Computed values

| Compound | Case | Functional | Remark | Result |
|---|---|---|---|---|
| α-cristobalite SiO2(101) with 4.9 single silanols per nm² | band of the symmetric N-H stretch of NH2 bonded to Hf (one mode per cell) at the reacting site after the step O-HfCl3* + NH3 → O-HfCl2(NH2)* + HCl (earlier: HfCl4 binds at O-H and loses Cl as HCl), 1.6 nm² cell | GGA-PBEsol | not checked against measurements; the product may have lower forms | infrared intensity per cell for polarization perpendicular to the surface 1.8 km/mol |
| clean Si(111)-2×2 with adatoms | band of the Si-H stretch of SiH bonded to four Si (one mode per cell) at the reacting site after the step SiH4(g) → SiH3* + H* (at an adatom and the nearest rest atom (bare Si and bare Si)), 1.5 nm² per periodic cell | GGA-PBEsol | not checked against measurements; the product may have lower forms; rough, from few k-points | absolute IR intensity A per cell (E ∥ surface, both directions summed) 1.4 km/mol |